DFT results

crystal & space group & system & theory & computed band gap [eV] \\
\hline
tetragonal K1 Te2 Tl1 & I4/mcm, No. 140 & - & rSCAN & 0.31 \\
cubic Al1 Cu1 Pt1 & F-43m, No. 216 & (1 1 0) slab, 4.1 Å thick film & HSE06 & 0.00 \\
tetragonal As1 Cu4 & I4/m, No. 87 & - & HSEsol & 0.00 \\
orthorhombic Ca1 Mn2 N1 P1 & Cmcm, No. 63 & (1 0 0) slab, 7.1 Å thick film & HSE06 & 0.00 \\